Simulation summary

Crystal	Space group	Functional	Result	expt.
Sc6NS5	C2/m	DFT (r2SCAN)	mean Bader basin volume (Sc) 10.5 Å³; mean Bader basin volume (N) 16.3 Å³; mean Bader basin volume (S) 24.2 Å³	-
SrBiF5	Pbcm	DFT (r2SCAN)	electron mass (along b) 0.68 m_e; electron mass (along a) 0.90 m_e; electron mass (along c) 1.2 m_e	-
Bi2O2ICl	P4mm	r2SCAN+rVV10	electron density of states mass 0.44 m_e; effective density of conduction states at 300 K 7.3e+18 per cm³; distance to the next conduction band 0.69 eV; hole mass 0.78 m_e; hole density of states mass 3.2 m_e; effective density of valence states at 300 K 1.5e+20 per cm³	-
Rb3KCu2F9	P-3m1	DFT (r2SCAN)	volume 15.5 Å³/atom	-
Ba2GeO4	Pnma	DFT (r2SCAN)	shear modulus 24.3 GPa; Young's modulus 64.6 GPa; Poisson ratio 0.33; density 4.95 g/cm³; hydrostatic bulk modulus 61.9 GPa; universal anisotropy index 0.82	density = 5.71 g/cm³ (orthorhombic)
Mg3Ir4Sn	Pmmm	DFT (r2SCAN)	calculated band gap 0.00 eV	-
Ta3Ru	P4/mmm	DFT (r2SCAN)	elastic constant (C11) 373 GPa; elastic constant (C12) 200 GPa; elastic constant (C13) 170 GPa; elastic constant (C33) 350 GPa; elastic constant (C44) 114 GPa; elastic constant (C66) 105 GPa	-
Ca4Au3Bi	I4/mmm	DFT (r2SCAN)	interband ε2 (0.5 eV) 22; interband ε2 (0.75 eV) 11; interband ε2 (1 eV) 17; interband ε2 (1.25 eV) 18; interband ε2 (1.5 eV) 30; interband ε2 (2 eV) 17	-
BiICl2	C2/m	r2SCAN+rVV10	hole density of states mass 1.8 m_e; effective density of valence states at 300 K 6.3e+19 per cm³; distance to the next valence band 0.02 eV	-
NaPaTe2	R-3m	r2SCAN+rVV10	volume 31.3 Å³/atom	-
Th4P3N2	C2/m	DFT (r2SCAN)	unscreened plasma energy of free electrons 2.21 eV; least unscreened plasma energy over polarisations 1.32 eV; lowest plasmon 15.81 eV; sunlight absorbed by an opaque piece 67 %; daylight through a 10 nm film 47 %; width of hyperbolic range 0.43 eV	-
VZnAl2	P4/mmm	DFT (r2SCAN)	plasma frequency 3.70 eV; rms Fermi velocity 4.72 ×10⁵ m/s; resistivity times mean free path 18.3 ×10⁻¹⁶ Ω m²; lowest plasma frequency 3.44 eV; highest plasma frequency 3.82 eV; resistivity times mean free path along best axis 16.6 ×10⁻¹⁶ Ω m²	-
RbKCaH4	I4mm	r2SCAN shifted to the HSE06 gap	onset of direct absorption at 1 per μm 4.52 eV; calculated onset above band gap 0.03 eV; onset of direct absorption at 10 per μm 4.54 eV; direct absorption at 589 nm 0.00 per μm; efficiency of an ideal solar cell 0.5 μm thick by direct absorption 0.0 %	-
Sc3IrIn3Ge2	P-62m	DFT (r2SCAN)	resistivity times mean free path along worst axis 35.9 ×10⁻¹⁶ Ω m²	-
Ba2CaZn	P4/mmm	DFT (r2SCAN)	width of hyperbolic range 0.00 eV; mean interband ε2 from 800 to 2500 nm 27	-
Eu2NbVO6	P21/c	r2SCAN+U	electrons per atom (filled shells, V 3d) 3.2; band centre from the valence band top (filled shells, V 3d) -2.36 eV; electrons per atom (filled shells, O 2p) 4.9; band centre from the valence band top (filled shells, O 2p) -5.04 eV	-
Al(OH)2I·2H2O	C2/c	r2SCAN+rVV10	formation energy -1.44 eV/atom	-
Sr2Ag4Sn3Ge	P-4m2	DFT (r2SCAN)	reflectance (450 nm) 37 %; reflectance (550 nm) 45 %; reflectance (633 nm) 65 %; reflectance (650 nm) 67 %	-
TaCoIr	P63/mmc	DFT (r2SCAN)	electrons per atom (filled shells, Ta 5d) 4.0; band centre from the Fermi level (filled shells, Ta 5d) -3.67 eV; electrons per atom (filled shells, Co 3d) 7.8; band centre from the Fermi level (filled shells, Co 3d) -2.47 eV; electrons per atom (filled shells, Ir 5d) 7.9; band centre from the Fermi level (filled shells, Ir 5d) -3.98 eV	-
La2BiCuS5	Pnma	r2SCAN shifted to the HSE06 gap	refractive index at long wavelengths 2.97; electronic permittivity 8.82; refractive index at 589 nm 3.40; birefringence at long wavelengths 0.090; birefringence at 589 nm 0.244; onset of direct absorption at 1 per μm 1.95 eV	-
Li2AlCrO4	P2/m	r2SCAN+U	elastic constant (C11) 405 GPa; elastic constant (C12) 91.0 GPa; elastic constant (C13) 40.8 GPa; elastic constant (C22) 371 GPa; elastic constant (C23) 44.9 GPa; elastic constant (C33) 246 GPa	-
Ca6Si2Sb	Immm	DFT (r2SCAN)	plasma frequency 0.90 eV; rms Fermi velocity 1.77 ×10⁵ m/s; resistivity times mean free path 115 ×10⁻¹⁶ Ω m²; lowest plasma frequency 0.86 eV; highest plasma frequency 0.93 eV; resistivity times mean free path along best axis 108 ×10⁻¹⁶ Ω m²	-
Sc2Nb2C3	C2/m	DFT (r2SCAN)	interband ε2 (3 eV) 13; interband ε2 (5 eV) 9.7	-
GdErAg2S4	Cmm2	DFT (r2SCAN)	net moment without the 4f moments of Er 0.00 μB per formula unit	-